Simulation summary

Formula; Space group; Functional; Result
BeNiHfS₄; P4₁22; r2SCAN+rVV10; magnetic moment 0.00 μB per atom
CaCo₂AlSi₂; Pmm2; the RPA on the volume (on r2SCAN's orbitals); volume in the random-phase approximation 15.46 A^3/atom